PET-OMAD-S (machine-learned potential) run on AlCuMg (Imma) finished: E_f = -0.19 eV per atom
hybrid DFT (HSE06) run on Sc2SiO5 (scandium oxyorthosilicate) (Cmc21) finished: E_f = -3.36 eV per atom
GAM run on CoZr2Si2 (C2/m), uniaxial [100] strain of -3%, laterally clamped finished: electronic density of states near the Fermi level (within about 0.2 eV) = 0.636 states/eV per atom, E(ε) − E(0) = 16.74 meV atom⁻¹, uniaxial tensile stress (negative in compression) = -11.53 GPa
hybrid DFT (HSE06) run on ZrHf2CN2 (P3m1) finished: E_f = -1.59 eV per atom
DFT (r2SCAN) run on HfPd3 (Pm-3m) finished: a = 3.979 Å, theoretical density = 13.12 g/cm^3, average distance from each atom to its closest neighbor = 2.813 Å, average nearest-neighbor distance around Hf (CN = 12) = 2.813 Å
DFT-PBEsol run on ZnMgGeSiP4 (I-4) finished: elastic constant C33 = 110.4 GPa, elastic constant C44 = 52.77 GPa, ω_max(Γ) of the simulation cell = 457.4 cm⁻¹, ΔE_mix vs. I-4 Zn2GeSiP4 and I-4 Mg2GeSiP4 = 18.06 meV atom⁻¹, ν (Hill average) = 0.285, longitudinal sound speed in the polycrystalline material = 6.411 km/s
DFT (r2SCAN) run on Nb2FeBa3O9 (P-3m1) finished: magnetic moment per atom = 0.27 μ_B/atom
r2SCAN+D3(BJ)-ATM run on ZnAgCu2 (P4/mmm) finished: V/N = 13.3 Å³/atom
optB88-vdW run on Sn2MoHfS8 (C2/m) finished: electronic density of states near the Fermi level (within about 0.4 eV) = 0.464 states/eV per atom
DFT (r2SCAN) run on Sn3Cd7 (C2/m) finished: E_f = 0.10 eV per atom
DFT-PBEsol run on Pt4Ti4GeSi3 (I-42m) finished: elastic constant C13 = 144.5 GPa, elastic constant C33 = 240.1 GPa, elastic constant C44 = 93.36 GPa, ν (Hill average) = 0.322, longitudinal sound speed in the polycrystalline material = 5.398 km/s, shear sound speed (polycrystalline) = 2.767 km/s
DFT-PBEsol run on GaTaSc (P4/nmm) finished: V/N = 18.9 Å³/atom
DFT (r2SCAN) run on ordered CaS0.2Se0.8 (Immm) finished: V/N = 25.6 Å³/atom
DFT-PBEsol run on Ti3C2N (P-3m1), +0.8% [1-100] uniaxial strain finished: electronic density of states near the Fermi level (within about 0.2 eV) = 0.235 states/eV per atom, E(ε) − E(0) = 0.953 meV atom⁻¹, uniaxial tensile stress (negative in compression) = 3.915 GPa
DFT-PBEsol run on ZnMgCd4Se5Te (Cm), (001) plane strained biaxially by -2% finished: calculated band-gap energy = 0.60 eV
GFN1-xTB (tight binding) run on InGa4P5 (R3m) finished: elastic constant C44 = 32.92 GPa, ν (Hill average) = 0.276, calculated Vickers hardness (empirical relation) = 5.612 GPa, longitudinal sound speed in the polycrystalline material = 5.509 km/s, shear sound speed (polycrystalline) = 3.063 km/s, Debye temperature (elastic) = 357.1 K
r2SCAN0 run on AlInPSb (Pmm2), (001) plane strained biaxially by -2% finished: calculated smallest valence-to-conduction band gap at the same k-point = 1.707 eV
PBEsol on HSE06 bands + SOC run on Si4C3Ge (I-42m), +1.6% [001] uniaxial strain (remark: doubtful) finished: isotropically averaged electron mobility μe at room temperature = 3837 cm²/(V s), average electron mobility perpendicular to the stress at room temperature = 3012 cm²/(V s), direction-averaged hole drift mobility at room temperature = 198.2 cm²/(V s), longitudinal hole mobility μh (along the stress, T = 300 K) = 131.9 cm²/(V s), μp (⊥ stress, avg., 300 K) = 231.4 cm²/(V s)
N12 run on IrCaNaH6 (F-43m) finished: calculated smallest valence-to-conduction band gap at the same k-point = 3.406 eV
DFT-PBEsol run on PdTlRbF3Br (Pm) (remark: without LO-TO splitting) finished: highest phonon wavenumber at q = 0 (without LO–TO splitting) = 504 cm⁻¹
hybrid DFT (HSE06) run on ZnSn3O4 (Pmm2) finished: effective mass of electrons = 0.43 m₀
PBEsol+DMFT run on InPdAu2 (I-4m2) finished: long-time d-shell moment in the paramagnet (maximum over sites) = 0.012 μ_B, largest instantaneous d-shell magnetic moment = 0.645 μ_B, effective mass enhancement = 1.010
DFT (r2SCAN) run on C15 Cr2Nb (Fd-3m) finished: a = 6.914 Å, theoretical density = 7.914 g/cm^3, average distance from each atom to its closest neighbor = 2.585 Å, average nearest-neighbor distance around Cr (CN = 6) = 2.444 Å; vs expt.: a = 6.971 Å (MgCu2 type), density 7.7 g/cm³
optPBE-vdW run on CdZn4S4Se (Imm2) finished: effective mass of electrons = 0.14 m₀